DFT results

Within TPSS, a neutral native S interstitial in KIrS2 [R-3m, no. 166] (28-atom cell, from the pure elements) (remark: doubtful: it includes the strain energy of another functional's geometry) is found to have an E_f of 2.1 eV.